Computed values

At the hybrid DFT (HSE06) level, NbLi$_2$O$_3$ [P$\bar{1}$] shows a calculated bandgap of 0.79 eV.

At the hybrid DFT (HSE06) level, SnCe$_2$At$_2$ [R$\bar{3}$m] shows a calculated bandgap of 0.50 eV.

At the hybrid DFT (HSE06) level, the random-alloy phase of CdSn$_{0.5}$Ge$_{0.5}$As$_2$ [I$\bar{4}$2d] shows a calculated bandgap of 0.35 eV.

According to G₀W₀@HSE06, B1 LuN (at the r2SCAN geometry) has a calculated bandgap of 1.26 eV. Experimentally, it has a band gap of 1.55 eV (rock-salt).